Computed values

* V2Ru5AlB2 (P4/mbm): r²SCAN mean spins by Hirshfeld partitioning (V) 0.59 μB
* Ti4MnFe3 (P4/mmm): r²SCAN mean spins by Hirshfeld partitioning (Mn) 1.22 μB
* Zr6VGa2 (P-62m): r²SCAN mean spins by Hirshfeld partitioning (V) 1.13 μB
* Ti4MnSb2 (I4/mcm): r²SCAN mean spins by Hirshfeld partitioning (Mn) 2.27 μB
* Cr2Rh6Ir (C2/m): r²SCAN mean spins by Hirshfeld partitioning (Cr) 2.65 μB
* Ta6MnIn (Pm-3): r²SCAN mean spins by Hirshfeld partitioning (Mn) 3.03 μB
* Ti2MoFe (P4/mmm): r²SCAN mean spins by Hirshfeld partitioning (Fe) 1.96 μB
* Zr3Fe2Pd (P4/mmm): r²SCAN mean spins by Hirshfeld partitioning (Fe) 1.70 μB
* Ti3MnPd2Al3 (P-62m): r²SCAN mean spins by Hirshfeld partitioning (Mn) 0.33 μB
* AgCuPtO4 (Imma): r²SCAN mean spins by Hirshfeld partitioning (Cu) 0.36 μB
* TaNb14Fe (P4/mmm): r²SCAN mean spins by Hirshfeld partitioning (Fe) 2.28 μB
* Ni4CoPdSe8 (F-43m): r²SCAN mean spins by Hirshfeld partitioning (Co) 1.96 μB